{"compound": "hexagonal La₂O₃", "space_group": "P-3m1, No. 164", "system": "Hᵢ, net spin moment: 1 μB for charge 0, 0 μB for charge -1, metastable defect configuration for charge 0", "method": "HISS", "remark": "one charge is never the lowest (negative U); such values missed their lab check", "full width at half maximum of the emission band at 0 K for electron capture at charge 0 [eV]": 0.53}
{"compound": "β-Si3N4", "space_group": "P63/m", "system": "interstitial Au, net spin 1 μB at charge -2 and 0 μB at charge -3", "method": "hybrid DFT (HSE06)", "remark": "one charge is never the lowest (negative U); such values missed their lab check", "emission FWHM at 0 K for hole capture in charge state -3 [eV]": 0.62}
{"compound": "zincblende Si₀.₅Ge₀.₅", "space_group": "F-43m, No. 216", "system": "V(Ge), chemically ordered alloy, total spin moment of 0 μ_B in the 0 charge state and 1 μ_B in the -1 charge state", "method": "DD-r2SCAN", "remark": "the same atoms are lower as another defect; the spin is unsure; such values missed their lab check", "full width at half maximum of the emission band at 0 K for electron capture at charge 0 [eV]": 0.11, "emission FWHM at 0 K for hole capture in charge state -1 [eV]": 0.07}
{"compound": "low quartz (SiO₂)", "system": "Irᵢ, net spin moment: 0 μB for charge +3, 1 μB for charge +2, metastable defect configuration for charge +2", "method": "DD-r2SCAN", "remark": "a lower electronic state was found; an unsure charge correction; such values missed their lab check", "full width at half maximum of the emission band at 0 K for electron capture at charge +3 [eV]": 0.60}
{"compound": "monoclinic HfO₂", "system": "C(O), O site with Hf coordination number 3 and average bond distance 2.08 Å, supercell moment 0 μB for charge +6, 1 μB for charge +5", "method": "DD-r2SCAN", "remark": "it has rearranged away from the named sites; one charge is never the lowest (negative U); an unsure charge correction; such values missed their lab check", "full width at half maximum of the emission band at 0 K for electron capture at charge +6 [eV]": 0.48}
{"compound": "Ga1 In1 O4 Zn1", "space_group": "P2/m, No. 10", "system": "Al(Zn)–V(O) center, cations ordered, O site, first shell of 2 Ga + 2 Zn with mean distance 2.03 Å, m_tot = 1 μB at q = +2 and 0 μB at q = +1, metastable (not lowest-energy) state at q = +2", "method": "DD-r2SCAN", "remark": "one charge is never the lowest (negative U); the pair isn't bound at some charges; such values missed their lab check", "full width at half maximum of the emission band at 0 K for electron capture at charge +2 [eV]": 0.41, "emission FWHM at 0 K for hole capture in charge state +1 [eV]": 0.46}
{"compound": "c-In₂O₃", "system": "Oᵢ, spin magnetic moments of 1 and 0 μB in charge states -1 and -2, respectively", "method": "hybrid DFT (HSE06)", "remark": "one charge is never the lowest (negative U); the host also self-traps holes; such values missed their lab check", "emission FWHM at 0 K for hole capture in charge state -2 [eV]": 0.40}
{"compound": "hexagonal GaN", "system": "Hg(Ga), spin magnetic moments of 2 and 1 μB in charge states +1 and 0, respectively", "method": "DD-r2SCAN", "remark": "such values missed their lab check", "full width at half maximum of the emission band at 0 K for electron capture at charge +1 [eV]": 0.34}
{"compound": "wurtzite AlN", "space_group": "P6₃mc, No. 186", "system": "Y(Al)–V(Al) center, net spin moment: 2 μB for charge -1, 1 μB for charge -2, metastable defect configuration for charge -1", "method": "HISS", "remark": "such values missed their lab check", "full width at half maximum of the emission band at 0 K for electron capture at charge -1 [eV]": 0.56, "emission FWHM at 0 K for hole capture in charge state -2 [eV]": 0.53}
{"compound": "beta-Ga₂O₃", "space_group": "C2/m, No. 12", "system": "V(O)–V(O) center, first O site 3-coordinate by Ga, mean 1.91 Å, second O site 3-coordinate by Ga, mean 1.87 Å, spin-only moments 1 μB (charge +3) and 0 μB (charge +2), charge +3 in a higher-lying local minimum", "method": "HISS", "remark": "one charge is never the lowest (negative U); the pair isn't bound at some charges; such values missed their lab check", "full width at half maximum of the emission band at 0 K for electron capture at charge +3 [eV]": 0.55}
{"compound": "4H-SiC", "space_group": "P63mc", "system": "Ga on Si's site, on the hexagonal site of Si, net spin 1 μB at charge 0 and 0 μB at charge -1", "method": "hybrid DFT (HSE06)", "remark": "such values missed their lab check", "full width at half maximum of the emission band at 0 K for electron capture at charge 0 [eV]": 0.38}
{"compound": "alpha-Al2O3", "space_group": "R-3c", "system": "Se on O's site, net spin 1 μB at charge +3 and 0 μB at charge +2, in a metastable form at charge +3", "method": "HISS", "remark": "one charge is never the lowest (negative U); such values missed their lab check", "full width at half maximum of the emission band at 0 K for electron capture at charge +3 [eV]": 0.76}